Task: estimate the PBEsol result for the band of the rock of CH3 bonded to Si (mixed with the wag of SiH2 bonded to C and Si; the higher in wavenumber of 2 such; 2 modes per cell) at the reacting site before the step SiH2CH3* → SiH* + CH4(g) (at two bonded surface atoms (Si-SiH2CH3 and Si-H)) on otherwise H-terminated Si(110) (1.3 nm² supercell) (remark: not checked against measurements).
Answer: infrared intensity I⊥ (per cell, field perpendicular to the surface plane) 91 km/mol